{"formula": "surface obtained from hydroxylated MgO(111) (13.1 bridging OH per nm²) by 13.1 OH-to-Br substitutions per nm²", "case": "0.92 nm^2 surface supercell", "xc": "HSE06//r²SCAN+rVV10", "remark": "a rebuilt layer, which a real surface needn't reach", "highest occupied energy level in the top half of the slab with respect to vacuum [eV]": -7.79, "LUMO level of the upper half of the slab relative to vacuum [eV]": -2.71}
{"formula": "GaAs", "case": "complex formed by Sn at the Ga position and N at the As position, charge 0, spin 1/2, about C3v symmetry, nucleus: Ga with 4 As at 2.45 to 2.46 Å, 6.47 Å from the atom with the most spin, mean of 3 alike", "xc": "HSE06", "net unpaired spin inside the atomic Voronoi polyhedron [electrons]": 0.021, "s-orbital spin population in the atom's PAW sphere [electrons]": 0.005, "p contribution to the site's PAW-sphere spin magnetisation [electrons]": 0.008, "d-orbital spin population in the atom's PAW sphere [electrons]": 0.003}
{"formula": "densified glassy SiO2", "case": "reaction Si-O + NH3 → Si-NH2 + H-O of one molecule with one Si-O bond, at a typical Si–O–Si linkage of 125°, breaking bond 1.62 Å, target Si bonded to 4 O, leaving O to 2 Si", "xc": "transition-state theory on r²SCAN+rVV10", "remark": "not checked against measurements; the glass is a bond-switching model; other bonds change too; may be several orders of magnitude too high; includes the molecule's move from another atom, where it may react more easily; a higher saddle may lie on the way; no tunnelling or back reaction", "base-10 logarithm of the unimolecular rate constant in s⁻¹ for reaction of the pre-reactive complex at 25 °C": -10.4}
{"formula": "4H-SiC", "sg": "P63mc, #186", "case": "complex formed by vanadium at the Si position and Mg at the Si position, ground-state configuration in each charge state", "xc": "DD-r²SCAN", "remark": "not checked against measurements", "relaxation volume of the defect with charge 0 [Å³]": 9.4, "dE_f/dε for biaxial strain in the (001) plane, tension positive, q = 0 [meV/%]": -259, "lowest slope of formation energy vs. tensile strain among defect orientations, uniaxial stress along [100], charge 0 [meV/%]": -157, "rate of change of the formation energy with uniaxial-stress tensile strain along [100], q = 0, highest value over orientations [meV/%]": -76}
{"formula": "zircon-type ZrSiO4", "case": "C at the O position", "xc": "r²SCAN with HSE06 band edges", "remark": "an unsure finite-size correction; such peaks were too low in GaN", "PL peak position for radiative electron capture by the +4 charge state [eV]": 2.10}
{"formula": "cubic Mo3Al", "sg": "Pm-3n, #223", "case": "neutral Mo-site vacancy", "xc": "PBEsol on r²SCAN geometries", "remark": "not checked against measurements", "E_form vs. elemental bulk Mo [eV]": 3.35}
{"formula": "phosphorus solute at the Σ3[1-10](112) symmetrical tilt grain boundary in body-centered cubic tungsten", "case": "1 solute atom per 0.74 nm²", "xc": "r²SCAN", "remark": "not checked against measurements", "ΔE_seg,FS from substitutional bulk W, solute in as-cleaved position, negative if bound [eV]": -3.62}
{"formula": "bare monoclinic HfO2(001)", "case": "B atom (bonded to 3 Cl, and to O of the surface) of intact adsorbed BCl3, coverage 0.95 per nm²", "xc": "HSE06 ΔSCF on r²SCAN+rVV10 geometries", "remark": "not checked against measurements; the surface is metastable, as it has a lower form; at best metastable, as a reacted form is lower; a bond of the surface opens", "EB(B 1s) − EB(B 1s of B bonded to 3 Cl in gas-phase BCl3) [eV]": -1.32}
{"formula": "W(110)/w-AlN(0001)/W(110) capacitor in short circuit", "case": "8 cation planes thick, bcc W strained to fit the film, abrupt single-domain model, polarized from bottom to top, with one N vacancy in the layer of cation plane 5 from the bottom, one per 42 Å², neutral cell", "xc": "PBEsol with a finer k-mesh on r²SCAN+rVV10 geometries", "remark": "not checked against measurements", "uncorrected energy cost of creating a vacancy, taking N2 at 0 K as the reference state [eV]": 5.34}
{"formula": "single Ni atom adsorbed at a close-packed step of Ta(110)", "xc": "transition-state theory on r²SCAN+rVV10 with PBEsol's prefactor", "remark": "this method missed its lab check on barriers; the program warned about an electronic state; the slab's magnetism may be an artefact", "step-down hop rate per path at 25 °C [s⁻¹]": 2.7e-09, "step-down hop rate per path at 100 °C [s⁻¹]": 4.2e-05, "step-down hop rate per path at 250 °C [s⁻¹]": 2.5, "step-down hop rate per path at 400 °C [s⁻¹]": 1100}
{"formula": "one S atom on free-standing monolayer h-BN with a four-atom hole (one B and its three neighbours)", "xc": "transition-state theory on r²SCAN+rVV10", "remark": "not checked against measurements; bonds of the sheet break open; only between two bound sites, not for getting free; leaving the opening costs more; rough, by a factor of ten or more; no tunnelling", "lg(k_cross/s⁻¹) for the barrier through the sheet (from the landing site, 25 °C)": 4.8, "log10 of the pre-exponential factor in s⁻¹ for permeation through the sheet starting where the guest lands, 25 °C": 12.5, "lg(k_cross/s⁻¹) for the barrier through the sheet (from the landing site, 400 °C)": 9.1, "log10 of the pre-exponential factor in s⁻¹ for permeation through the sheet starting where the guest lands, 400 °C": 12.6}
{"formula": "amorphous In-Ga-Zn oxide (In:Ga:Zn = 1:4:1)", "case": "In atom (bonded to 5 O; 3.93 Å from the defect) at an O vacancy (charge 0; the missing O was bonded to 3 Ga; nearest metals Ga at 1.5 Å, Ga at 1.7 Å, Ga at 2.5 Å, Ga at 3.3 Å and Ga at 3.5 Å)", "xc": "LAK on r²SCAN geometries", "remark": "such values missed their lab check, which had only other elements; a learned potential made the glass", "indium-115 quadrupolar coupling C_Q [MHz]": 113}
{"formula": "reaction intermediate of HF attack, with H3O⁺, on the Nb-O bond of the Nb2O5 model cluster NbO(OH)2-ONbO(OH)2 in water", "case": "3 further explicit waters, etchant at 1 mol/L, its parts already together, a path on which the metal first binds the new group; at this point: with the bond whole and a new group other than water on the metal", "xc": "ωB97M-V/SMD//B3LYP-D4", "WBI of the Nb–O bond to the leaving group": 0.74}
{"formula": "GaAlAs2 (P-4m2) with Cd on 12.5% of the Al sites (1.4×10²¹ cm⁻³)", "case": "ordered alloy, periodic array of neutral dopants, at the undoped r2SCAN lattice", "xc": "r²SCAN", "remark": "the same calculation in HSE06 missed its lab check", "SOC-induced change in optical effective mass (undoped host, rigid bands, same hole concentration) [%]": 19}
{"formula": "non-crystalline In–Ga–Zn oxide with [In]:[Ga]:[Zn] = 2:3:1", "case": "Zn atom (bonded to 5 O; 3.78 Å from the defect) at an O vacancy (charge 0; the missing O was bonded to 1 In and 2 Ga; nearest metals Ga at 1.6 Å, In at 1.7 Å, Ga at 2.2 Å, Zn at 2.9 Å and In at 3.1 Å)", "xc": "LAK on r²SCAN geometries", "remark": "such values missed their lab check; a learned potential made the glass", "nuclear quadrupole coupling constant C_Q of ⁶⁷Zn [MHz]": 32.8}
{"formula": "H3O⁺-assisted hydrolysis of AlCl2(H2O)–PH2 (a cluster mimicking AlP) at the Al–P bond in water", "case": "hydrolysis in 1 M etchant with 3 extra explicit solvent waters", "xc": "ωB97M-V/C-PCM//B3LYP-D4", "remark": "this method missed its lab check; includes the metal's uptake of water; the metal may hold too few waters", "complexation free energy at 25 °C (reactant complex minus separated reactants) [kJ mol⁻¹]": 25.7, "TS1 Gibbs energy minus the sum of the isolated reactant Gibbs energies (H transfer, T = 25 °C) [kJ mol⁻¹]": 40.2, "Gibbs free energy of the intermediate (bond intact, no new ligand other than water on the metal) relative to the separated reactants at 25 °C [kJ mol⁻¹]": -87.1, "relative free energy of the product complex (PC) at 25 °C, with the sum of the isolated reactants set to zero [kJ mol⁻¹]": -113.9}